Calculated properties

* O6ReTc (space group No. 123): r2SCAN meta-GGA formation energy per atom -1.63 eV per atom